r2SCAN gives V7Tc7Ni3Al4B14 (Amm2) a rigidity modulus of 170 GPa and an elastic modulus of 420 GPa.